Simulation summary

Within our DFT code (LDA), MoN on nitride planes Al·Al·Al·Al·Al·Al·Al·Al·Al·Al on GaN at −2% strain, In in channel plane 2 (remark: planes in order from the GaN) is found to have a sheet density of 30.8 10¹²/cm², a mean barrier height of 1.81 eV, a least buckling of a nitride plane of 0.57 Å, a depth of the electron gas of 3.43 Å and a subband splitting of 1.08 eV.
Within hybrid DFT (HSE06), Ba3Lu2O5Se (space group P4/mmm) is found to have a computed band gap of 3.7 eV.
Within DFT (PBEsol), 15 um 4H-GaN (dopant conc. 2E+15 cm-3) is found to have an energy above the binaries of 3.4 meV per atom.
Au3I2Cl (space group Cmme) was studied in r2SCAN+rVV10, where its density equals 8.24 g/cm³, its energy above competing phases equals 11 meV/atom and its cohesive energy equals 2.73 eV/atom.
Pt/Ru(0001) at 250 °C and 10000 Pa was studied in VASP (RPBE) (remark: counted from water less hydrogen), where its energy of adsorbed O equals 1.92 eV.
Within r2SCAN+rVV10, Ge3O5F2 (space group Immm) is found to have a density of 5.49 g/cm³, an energy above competing phases of 38 meV/atom and a cohesive energy of 4.85 eV/atom.
Within DFT (PBE), Th4Sn3 (space group I-43d) is found to have a computed band gap of 0.0 eV.
Within DFT (r2SCAN), NaPdH (space group I4/mmm) is found to have a formation energy of -0.2 eV per atom.
Within RPBE, Pt3Au/Ir(111), 400 °C, 10000 Pa is found to have a lowest exchange energy with the second layer of 0.81 eV, a barrier of O + H of 0.87 eV and a barrier of OH + H of 0.29 eV.
Within RPBE, the (103) surface of PdPt5Sn2 (space group I4mm) is found to have an adsorption energy of O by RPBE of 1.32 eV.
Within DFT (r2SCAN), Pd9B (space group Cm) is found to have a volume of 14 Å³ per atom.
Within DFT (r2SCAN), Ti2Ag2O (space group P-3m1) is found to have a formation energy of -1.0 eV per atom.
the AlIn3PAs3/AlIn3As4 heterostructure with a cation-first interface and +0.25% strain in AlIn3As4 was studied in VASP (PBE) (remark: positive if it keeps its carrier in the second material), where its valence band offset equals 0.0568 eV and its conduction band offset equals 0.109 eV.
Within VASP (PBEsol), germanium grown at 900 °C under a hydrogen partial pressure of 10^−6 bar with boron and tin concentrations of 10^19.92 and 10^20 cm⁻³ respectively (remark: an upper limit) is found to have a log10 of the compensating charge per cm³ of 12.
Within VASP (RPBE), the Os(0001) surface under +1.8% strain at 230 °C and 10000 Pa is found to have a lowest exchange energy with the second layer of 0.00 eV, a barrier of O + H of 1.53 eV, a barrier of OH + H of 1.01 eV and a log10 of the cleaning time in seconds of 2.34.
ScAlCO (space group R-3m) was studied in r2SCAN+rVV10, where its computed band gap equals 0.6 eV.